Relaxed structures from a DFT study of F on N's site next to Fe on Ga's site in GaN (P63mc)

They can include metastable forms, forms that only their symmetry keeps from distorting, and reference structures, such as a clean host or a free molecule. Many lattices were held, and may come from another functional. Learned potentials proposed many of the starting structures, and made any amorphous part.

A supercell with the defect (1 F, 1 Fe, 77 Ga and 77 N atoms, charge +2, net moment 5 μB), relaxed in HSE06:
156
Lattice="11.1438 -2.7574 5.1846 -1.592 -8.2721 10.3692 6.3679 -5.5148 -10.3692" pbc="T T T"
N 7.961 -6.433 -8.406
Ga 6.362 -7.356 -7.784
N 6.362 -7.358 -5.827
N 9.56 -7.36 -5.826
N 12.737 -7.354 -5.817
N 4.766 -4.599 -5.827
Ga 6.368 -9.195 -5.188
Ga 7.96 -6.466 -5.23
Ga 4.772 -6.437 -5.192
Ga 11.146 -6.436 -5.187
N 6.367 -9.193 -3.23
N 9.551 -9.192 -3.228
N 12.737 -9.192 -3.231
N 15.917 -9.194 -3.234
N 7.959 -6.452 -3.234
N 4.776 -6.434 -3.231
N 11.143 -6.435 -3.229
N 3.182 -3.675 -3.231
N 6.352 -3.668 -3.233
Ga 7.956 -4.598 -2.939
Ga 4.772 -10.111 -2.595
Ga 7.959 -10.114 -2.594
Ga 11.148 -10.113 -2.598
Ga 14.328 -10.111 -2.592
Ga 6.351 -7.364 -2.608
Ga 9.566 -7.364 -2.607
Ga 12.741 -7.357 -2.594
Ga 15.914 -7.357 -2.6
Ga 4.758 -4.604 -2.608
N 6.368 -12.866 -0.635
N 4.767 -10.117 -0.64
N 7.959 -10.104 -0.636
N 11.153 -10.112 -0.643
N 14.328 -10.112 -0.639
N 3.185 -7.352 -0.64
N 6.355 -7.354 -0.646
N 12.733 -7.355 -0.639
N 9.56 -7.349 -0.645
N 4.767 -4.604 -0.646
F 7.938 -4.607 -0.625
N 11.155 -4.603 -0.643
N 3.186 -1.839 -0.635
Ga 4.774 -11.955 0.006
Ga 7.955 -11.946 0.004
Ga 11.149 -11.947 0.001
Ga 14.329 -11.946 0
Ga 6.348 -9.228 0.001
Ga 9.571 -9.226 0.001
Ga 12.742 -9.195 0
Ga 4.758 -6.443 0.016
Ga 11.161 -6.442 0.015
Ga 14.323 -6.433 -0.003
Ga 3.14 -3.674 0.002
Ga 1.589 -0.913 0.007
Ga 7.955 -6.699 0.087
Ga 6.134 -3.545 0.088
N 9.556 -14.708 1.951
N 4.776 -11.949 1.963
N 7.959 -11.947 1.962
N 11.145 -11.947 1.952
N 14.328 -11.949 1.953
N 3.183 -9.189 1.953
N 6.368 -9.186 1.951
N 9.553 -9.186 1.95
N 12.736 -9.192 1.953
N 1.592 -6.433 1.954
N 4.776 -6.434 1.958
N 7.959 -6.435 1.956
N 11.143 -6.433 1.957
N 3.187 -3.68 1.951
N 6.366 -3.676 1.957
N 9.553 -3.676 1.952
Ga 6.367 -12.867 2.594
Ga 9.556 -12.865 2.588
Ga 12.737 -12.859 2.595
Ga 4.771 -10.107 2.587
Ga 7.961 -10.106 2.588
Ga 11.147 -10.112 2.593
Ga 14.322 -10.114 2.59
Ga 3.175 -7.356 2.596
Ga 6.346 -7.362 2.615
Ga 9.572 -7.361 2.614
Ga 12.737 -7.359 2.59
Ga 1.587 -4.598 2.595
Ga 4.756 -4.609 2.616
Ga 7.959 -4.596 2.6
Ga 11.161 -4.602 2.608
Ga 3.186 -1.841 2.588
Ga 6.371 -1.816 2.615
N 9.56 -12.871 4.544
N 12.736 -12.868 4.546
N 1.597 -10.111 4.545
N 4.776 -10.101 4.544
N 7.963 -10.101 4.544
N 11.143 -10.11 4.545
N 3.184 -7.35 4.548
N 12.726 -7.358 4.542
N 1.593 -4.595 4.547
N 7.958 -4.597 4.535
N 14.326 -15.627 4.551
N 6.368 -12.867 4.578
N 6.368 -7.352 4.553
N 9.549 -7.35 4.551
N 4.778 -4.597 4.553
N 11.145 -4.595 4.551
Ga 4.747 -11.933 5.139
Ga 7.988 -11.933 5.143
Ga 12.737 -14.703 5.19
Ga 11.151 -11.946 5.182
Ga 14.322 -11.949 5.185
Ga 3.183 -9.183 5.184
Ga 6.369 -9.189 5.183
Ga 9.559 -9.188 5.185
Ga 12.732 -9.195 5.186
Ga 1.594 -6.431 5.185
Ga 4.773 -6.436 5.192
Ga 7.959 -6.433 5.191
Ga 11.139 -6.433 5.19
Ga 3.184 -3.683 5.186
Ga 6.369 -3.677 5.19
Ga 9.551 -3.678 5.185
N 12.733 -14.705 7.14
N 7.972 -11.942 7.143
N 11.145 -11.946 7.138
N 3.183 -9.19 7.141
N 6.367 -9.192 7.14
N 9.554 -9.191 7.139
N 1.589 -6.434 7.139
N 4.775 -6.435 7.141
N 7.96 -6.434 7.139
N 11.145 -6.435 7.139
Ga 9.574 -12.876 7.764
Ga 12.739 -12.868 7.775
Ga 1.592 -10.109 7.777
Ga 4.774 -10.092 7.763
Ga 7.963 -10.088 7.765
Ga 11.147 -10.108 7.775
Ga 0.001 -7.351 7.781
Ga 3.181 -7.347 7.773
Ga 6.368 -7.346 7.776
Ga 9.552 -7.349 7.775
N 4.782 -10.103 9.725
N 7.957 -10.099 9.726
N 11.143 -10.11 9.73
N 6.368 -7.354 9.73
N 3.183 -7.341 9.729
N 9.551 -7.35 9.729
Fe 8.076 -11.882 10.406
Ga 11.173 -11.94 10.374
Ga 3.161 -9.156 10.37
Ga 6.37 -9.171 10.386
Ga 9.572 -9.171 10.373
N 11.143 -11.948 12.324
N 6.369 -9.191 12.328
N 9.551 -9.193 12.322
Ga 7.961 -10.092 12.977
